Within HSEsol, rhombohedral GeTe is found to have a bulk elastic modulus of 42 GPa. In experiments on it, the bulk modulus is 49.9 GPa.